Calculated properties

crystal; space group; method; result
monoclinic SrIr2P2; C2/c; r2SCAN; states at Fermi level with spin-orbit coupling 0.25 per eV per atom
Zr2Ir5Sn; Pbam; r2SCAN; states at Fermi level with spin-orbit coupling 0.36 per eV per atom
tetragonal V4WMn5; P4/mmm; r2SCAN; "states at Fermi level with spin-orbit coupling 0.57 per eV per atom; cohesive energy with spin-orbit coupling 4.35 eV/atom"
monoclinic Ta6CrRu3; P21/m; r2SCAN; "states at Fermi level with spin-orbit coupling 0.32 per eV per atom; cohesive energy with spin-orbit coupling 7.00 eV/atom"
orthorhombic LiMnUS4; Imma; r2SCAN; states at Fermi level with spin-orbit coupling 0.26 per eV per atom
orthorhombic Sc5MgAu6; Immm; r2SCAN; states at Fermi level with spin-orbit coupling 0.58 per eV per atom
hexagonal SrCaSn; P63/mmc; r2SCAN; states at Fermi level with spin-orbit coupling 0.08 per eV per atom
monoclinic CuCoTe4; C2/m; r2SCAN; states at Fermi level with spin-orbit coupling 0.40 per eV per atom
monoclinic Na2CeHfTe4; P2/m; r²SCAN+rVV10; states at Fermi level with spin-orbit coupling 0.49 per eV per atom
Co4NiPt; P6/mmm; r2SCAN; "states at Fermi level with spin-orbit coupling 0.65 per eV per atom; cohesive energy with spin-orbit coupling 4.73 eV/atom"
monoclinic Zr4PTe4; C2/m; r²SCAN+rVV10; states at Fermi level with spin-orbit coupling 0.31 per eV per atom
Ca6Au3N; P21/c; r2SCAN; states at Fermi level with spin-orbit coupling 0.37 per eV per atom
monoclinic Hf2V4Cu3C3; C2/c; r2SCAN; "states at Fermi level with spin-orbit coupling 0.68 per eV per atom; cohesive energy with spin-orbit coupling 5.90 eV/atom"
hexagonal Ca6RhAu2; P-62m; r2SCAN; states at Fermi level with spin-orbit coupling 0.37 per eV per atom
La2Ir4InSn3; P-4m2; r2SCAN; states at Fermi level with spin-orbit coupling 0.58 per eV per atom
monoclinic TlRe2O2F6; C2/m; r2SCAN; states at Fermi level with spin-orbit coupling 0.25 per eV per atom
monoclinic Y4GaTe2Se; P2/m; r²SCAN+rVV10; states at Fermi level with spin-orbit coupling 0.35 per eV per atom
tetragonal Ta6WMo; I4/mmm; r2SCAN; states at Fermi level with spin-orbit coupling 1.07 per eV per atom
monoclinic Ba2Sr3Au2; C2/m; r2SCAN; states at Fermi level with spin-orbit coupling 0.73 per eV per atom
BaPtIn2Sn; I4mm; r2SCAN; states at Fermi level with spin-orbit coupling 0.43 per eV per atom
hexagonal AlTa4S8; P63/mmc; r2SCAN; "states at Fermi level with spin-orbit coupling 0.23 per eV per atom; cohesive energy with spin-orbit coupling 5.65 eV/atom"
monoclinic SrAuSi2; P21/m; r2SCAN; states at Fermi level with spin-orbit coupling 0.24 per eV per atom
Pu2Ir3Zn; R-3m; r2SCAN; states at Fermi level with spin-orbit coupling 1.21 per eV per atom
tetragonal La2Cu4Sn3Ge; P-4m2; r2SCAN; states at Fermi level with spin-orbit coupling 0.35 per eV per atom